Computed values

* AuInO2 [R-3m]: SevenNet-0 (machine-learned potential) cell volume per atom 15.4 Å³ per atom